When InGaZnO4 (R3m) with Ta on 11.1% of the Ga sites (1.4×10²¹ cm⁻³) (crystal with Ga and Zn in separate layers, periodic array of neutral dopants, at the undoped r2SCAN lattice, site symmetry m, no spin-orbit coupling) is calculated with LAK on r²SCAN geometries (remark: not checked against measurements; another form is close in energy, and other methods may prefer it), the band centre of the second-lowest Ta d impurity band in the conduction band above the VBM is 4.47 eV, the onset of the second-lowest Ta d-derived conduction-band level above the VBM is 4.15 eV, the upper edge of the second-lowest tantalum d level in the conduction band above the valence-band maximum is 4.88 eV, the electron filling of the second-lowest Ta d-derived level in the conduction band is 0.0 % and the fraction of the second-lowest Ta d conduction-band state localized on Ta is 61 %.